Calculated properties

Calculations on the aqueous equilibrium [Ge(HPO4)(OH)4]²⁻ + H3PO4 ⇌ [Ge(HPO4)(H2PO4)(OH)3(H2O)]²⁻ (ligand, in any protonation state: phosphate) with r2SCAN-D4/SMD//B3LYP-D4 with 12 explicit outer waters (remark: not checked against measurements, and ωB97M-V/SMD's mean absolute error on binding constants is 2.5 log units) yield a log10 of the equilibrium constant at 25 °C of 5.3.

Calculations on the aqueous equilibrium [MoO3(OH)]⁻ + C7H6O3 ⇌ [MoO2(C7H4O3)(OH)(H2O)]⁻ (ligand, in any protonation state: salicylate) with LC-ωPBE-D3(BJ)/SMD//B3LYP-D4 with no outer waters (remark: not checked against measurements, and ωB97M-V/SMD's mean absolute error on binding constants is 9.3 log units) yield a log10 of the equilibrium constant at 25 °C of -2.3.

With ωB97M-V/SMD//B3LYP-D4 with 12 explicit outer waters plus a DLPNO-CCSD(T) correction found without them, we obtain for the uptake of one C3H4O4 by [Sb(OH)6]⁻ in water, releasing 2 H2O and forming [Sb(C3H2O4)(OH)4]⁻ (ligand, in any protonation state: malonate) (remark: not checked against measurements, and ωB97M-V/SMD's mean absolute error on binding constants is 2.5 log units) a log10 of the equilibrium constant at 25 °C of 5.7.

With PBE0-D3(BJ)/SMD//B3LYP-D4 with no outer waters, we obtain for [TiO(H2O)5]²⁺ + C2H4O3 ⇌ [Ti(C2H3O3)(OH)(H2O)4]²⁺ + H2O in water (ligand, in any protonation state: glycolate) (remark: not checked against measurements, and ωB97M-V/SMD's mean absolute error on binding constants is 9.3 log units) a log10 of the equilibrium constant at 25 °C of 0.3.

Calculations on the aqueous equilibrium [Mo(OH)4(H2O)2] + C4H6O6 ⇌ [Mo(C4H3O6)(OH)(H2O)2] + 3 H2O (ligand, in any protonation state: L-tartrate) with ωB97M-V/SMD//B3LYP-D4 with 12 explicit outer waters (remark: not checked against measurements, and ωB97M-V/SMD's mean absolute error on binding constants is 2.5 log units) yield a log10 of the equilibrium constant at 25 °C of 8.7 and a standard Gibbs energy of reaction at 25 °C of -49.4 kJ/mol.

Calculations on the uptake of one H3PO4 by [Ta(HPO4)(OH)4(H2O)]⁻ in water, releasing 2 H2O and forming [Ta(HPO4)(H2PO4)(OH)3]⁻ (ligand, in any protonation state: phosphate) with LC-ωPBE-D3(BJ)/SMD//B3LYP-D4 with no outer waters (remark: not checked against measurements, and ωB97M-V/SMD's mean absolute error on binding constants is 9.3 log units) yield a log10 of the equilibrium constant at 25 °C of 9.5.

Calculations on the ligand-exchange equilibrium [TiO(H2O)5]²⁺ + C6H6O3 ⇌ [Ti(C6H5O3)(OH)(H2O)3]²⁺ + 2 H2O in water (ligand, in any protonation state: maltolate) with ωB97M-V/SMD//B3LYP-D4 with 12 explicit outer waters (remark: not checked against measurements, and ωB97M-V/SMD's mean absolute error on binding constants is 2.5 log units) yield a log10 of the equilibrium constant at 25 °C of 5.8 and a standard Gibbs energy of reaction at 25 °C of -33.3 kJ/mol.

Calculations on the reaction of [Hf(OH)6]²⁻ with C2H6O2 in water to give [Hf(C2H5O2)(OH)5]²⁻ and H2O (ligand, in any protonation state: ethylene glycol) with LC-ωPBE-D3(BJ)/SMD//B3LYP-D4 with no outer waters (remark: not checked against measurements, and ωB97M-V/SMD's mean absolute error on binding constants is 9.3 log units) yield a log10 of the equilibrium constant at 25 °C of 0.8.

With r2SCAN-D4/SMD//B3LYP-D4 with no outer waters, we obtain for the aqueous equilibrium [Mo(OH)4(H2O)2] + H4SiO4 ⇌ [Mo(H3SiO4)(OH)3(H2O)] + 2 H2O (ligand, in any protonation state: silicate) (remark: not checked against measurements, and ωB97M-V/SMD's mean absolute error on binding constants is 9.3 log units) a log10 of the equilibrium constant at 25 °C of 3.5.

Calculations on the ligand-exchange equilibrium [Hf(OH)2(H2O)6]²⁺ + C2H5NO2 ⇌ [Hf(C2H4NO2)(OH)(H2O)4]²⁺ + 3 H2O in water (ligand, in any protonation state: acetohydroxamate) with PBE0-D3(BJ)/SMD//B3LYP-D4 with no outer waters (remark: not checked against measurements, and ωB97M-V/SMD's mean absolute error on binding constants is 9.3 log units) yield a log10 of the equilibrium constant at 25 °C of 13.6.

Calculations on the uptake of one C7H6O3 by [Ge(OH)5]⁻ in water, releasing 2 H2O and forming [Ge(C7H4O3)(OH)3]⁻ (ligand, in any protonation state: salicylate) with ωB97M-V/SMD//B3LYP-D4 with 12 explicit outer waters plus a DLPNO-CCSD(T) correction found without them (remark: not checked against measurements, and ωB97M-V/SMD's mean absolute error on binding constants is 2.5 log units) yield a log10 of the equilibrium constant at 25 °C of 8.6.

With ωB97M-V/C-PCM//B3LYP-D4 with no outer waters, we obtain for the uptake of one C6H8O7 by [Sb(OH)6]⁻ in water, releasing 3 H2O and forming [Sb(C6H5O7)(OH)3]⁻ (ligand, in any protonation state: citrate) (remark: not checked against measurements, and ωB97M-V/SMD's mean absolute error on binding constants is 9.3 log units) a log10 of the equilibrium constant at 25 °C of 12.1.

Calculations on the aqueous conversion of [Pt(OH)4(H2O)2] and C3H4O4 into [Pt(C3H2O4)(OH)2(H2O)2] with elimination of 2 H2O (ligand, in any protonation state: malonate) with LC-ωPBE-D3(BJ)/SMD//B3LYP-D4 with no outer waters (remark: not checked against measurements, and ωB97M-V/SMD's mean absolute error on binding constants is 9.3 log units) yield a log10 of the equilibrium constant at 25 °C of 10.5.

Calculations on the aqueous ligand substitution [Zr(OH)4(H2O)2] + C6H6O → [Zr(C6H5O)(OH)3(H2O)2] + H2O (ligand, in any protonation state: phenolate) with DLPNO-CCSD(T)/CBS//B3LYP-D4 plus ωB97M-V/SMD solvation with no outer waters (remark: not checked against measurements, and ωB97M-V/SMD's mean absolute error on binding constants is 9.3 log units) yield a log10 of the equilibrium constant at 25 °C of 2.4.

Calculations on [Hf(OH)2(H2O)6]²⁺ + C6H6O ⇌ [Hf(C6H5O)(OH)(H2O)6]²⁺ + H2O in water (ligand, in any protonation state: phenolate) with ωB97M-V/SMD//B3LYP-D4 with 12 explicit outer waters (remark: not checked against measurements, and ωB97M-V/SMD's mean absolute error on binding constants is 2.5 log units) yield a log10 of the equilibrium constant at 25 °C of 3.4 and a standard Gibbs energy of reaction at 25 °C of -19.2 kJ/mol.

Calculations on the aqueous equilibrium [VO(OH)3] + C6H8O7 ⇌ [VO(C6H6O7)(OH)(H2O)] + H2O (ligand, in any protonation state: citrate) with LC-ωPBE-D3(BJ)/SMD//B3LYP-D4 with no outer waters (remark: not checked against measurements, and ωB97M-V/SMD's mean absolute error on binding constants is 9.3 log units) yield a log10 of the equilibrium constant at 25 °C of 0.4.

Calculations on the aqueous equilibrium [TiO(H3PO4)(H2O)4]²⁺ + H3PO4 ⇌ [Ti(H2PO4)(H3PO4)(OH)(H2O)3]²⁺ + H2O (ligand, in any protonation state: phosphate) with ωB97M-V/SMD//B3LYP-D4 with 12 explicit outer waters (remark: not checked against measurements, and ωB97M-V/SMD's mean absolute error on binding constants is 2.5 log units) yield a log10 of the equilibrium constant at 25 °C of 1.1 and a standard Gibbs energy of reaction at 25 °C of -6.1 kJ/mol.

Calculations on the aqueous ligand substitution [TeO(OH)2(H2O)2] + H4SiO4 → [Te(H3SiO4)(OH)3(H2O)] + H2O (ligand, in any protonation state: silicate) with r2SCAN-D4/SMD//B3LYP-D4 with 12 explicit outer waters (remark: not checked against measurements, and ωB97M-V/SMD's mean absolute error on binding constants is 2.5 log units) yield a log10 of the equilibrium constant at 25 °C of -1.9.

With r2SCAN-D4/SMD//B3LYP-D4 with 12 explicit outer waters, we obtain for the reaction of [WO4]²⁻ with C3H6O3 in water to give [WO3(C3H4O3)]²⁻ and H2O (ligand, in any protonation state: L-lactate) (remark: not checked against measurements, and ωB97M-V/SMD's mean absolute error on binding constants is 2.5 log units) a log10 of the equilibrium constant at 25 °C of 3.7.

With PBE0-D3(BJ)/SMD//B3LYP-D4 with 12 explicit outer waters, we obtain for the aqueous ligand substitution [Hf(OH)4(H2O)2] + C4H7NO4 → [Hf(C4H6NO4)(OH)3(H2O)2] + H2O (ligand, in any protonation state: L-aspartate) (remark: not checked against measurements, and ωB97M-V/SMD's mean absolute error on binding constants is 2.5 log units) a log10 of the equilibrium constant at 25 °C of 8.7.

With ωB97M-V/SMD//B3LYP-D4 with no outer waters, we obtain for ligand exchange between [Ge(OH)5]⁻ and C6H5NO2 yielding [Ge(C6H4NO2)(OH)4]⁻ and H2O in aqueous solution (ligand, in any protonation state: picolinate) (remark: not checked against measurements, and ωB97M-V/SMD's mean absolute error on binding constants is 9.3 log units) a log10 of the equilibrium constant at 25 °C of 5.1 and a standard Gibbs energy of reaction at 25 °C of -29.3 kJ/mol.

With ωB97M-V/SMD//B3LYP-D4 with no outer waters, we obtain for the ligand-exchange equilibrium [Zr(OH)2(H2O)6]²⁺ + C4H6O5 ⇌ [Zr(C4H4O5)(H2O)5]²⁺ + 3 H2O in water (ligand, in any protonation state: L-malate) (remark: not checked against measurements, and ωB97M-V/SMD's mean absolute error on binding constants is 9.3 log units) a log10 of the equilibrium constant at 25 °C of 7.4 and a standard Gibbs energy of reaction at 25 °C of -42.1 kJ/mol.

With r2SCAN-D4/SMD//B3LYP-D4 with no outer waters, we obtain for the aqueous ligand substitution [MoO(OH)3(H2O)] + C3H4O4 → [MoO(C3H2O4)(OH)(H2O)2] + H2O (ligand, in any protonation state: malonate) (remark: not checked against measurements, and ωB97M-V/SMD's mean absolute error on binding constants is 9.3 log units) a log10 of the equilibrium constant at 25 °C of 4.4.

With ωB97M-V/C-PCM//B3LYP-D4 with no outer waters, we obtain for the aqueous conversion of [Hf(OH)4(H2O)2] and C6H9NO6 into [Hf(C6H6NO6)(OH)(H2O)3] with elimination of 2 H2O (ligand, in any protonation state: nitrilotriacetate) (remark: not checked against measurements, and ωB97M-V/SMD's mean absolute error on binding constants is 9.3 log units) a log10 of the equilibrium constant at 25 °C of 23.8.